Calculated properties

| formula | space group | case | theory | remark | result | expt. |
|---|---|---|---|---|---|---|
| orthorhombic Ni2O3 | Fdd2 | - | HSE | - | calculated Eg (direct) 1.50 eV; density 6.26 g/cm³; energy relative to the most stable decomposition products 274 meV per atom | Ni2O3 (phase not stated): density = 4.8 g/cm³ |
| orthorhombic Al2TiS4 | Pmmn | - | r²SCAN+rVV10 | the magnetic order is undecided | maximum local magnetic moment 0.71 μB; volume magnetization μ0M 0.00 T; unsigned degree of spin polarisation at EF 0.00 %; magnetic energy difference ΔE = E_other − EFM (lowest-energy other order) -4 meV per magnetic atom | - |
| orthorhombic CaMnO3 | Pnma | - | SCAN | - | V/N 10.2 Å³/atom | - |
| orthorhombic CeBN | Cmcm | - | r²SCAN | the magnetic order is undecided | maximum local magnetic moment 0.22 μB; volume magnetization μ0M 0.00 T; unsigned degree of spin polarisation at EF 0.00 %; magnetic energy difference ΔE = E_other − EFM (lowest-energy other order) 0.0 meV per magnetic atom | - |
| monoclinic LaMnN2 | C2 | - | r²SCAN | - | shear modulus 64 GPa; elastic modulus 164 GPa | - |
| triclinic Sc2GeS5 | P-1 | - | r²SCAN+rVV10 | - | magnetization M 0.00 Bohr magnetons per atom | - |
| L12 Ni3Pt | Pm-3m | - | r²SCAN | - | density 12.96 g/cm³; energy relative to the most stable decomposition products -10 meV per atom; cohesive energy Ec 5.00 eV atom⁻¹; total density of states (TDOS) at EF 1.29 per eV per atom | - |
| rhombohedral GaAlO3 | R-3 | non-spin-polarized | r²SCAN+U | - | heat of formation -2.77 eV atom⁻¹ | - |
| CaAu2Al | Pnma | - | r²SCAN | - | shear modulus 29 GPa; elastic modulus 77 GPa | - |
| cubic Fr2NaInCl6 | Fm-3m | compare: mixture | DFT-LDA | - | V0 (LDA) 27.53 Å³/atom; formation energy in the local density approximation -1.840 eV atom⁻¹ | - |
| trigonal Zr2CO2 | P-3m1 | - | r²SCAN+rVV10 | - | heat of formation -2.62 eV atom⁻¹ | - |
| orthorhombic Ta2NiO4Se2 | Amm2 | - | r²SCAN+rVV10 | - | V/N 15.5 Å³/atom | - |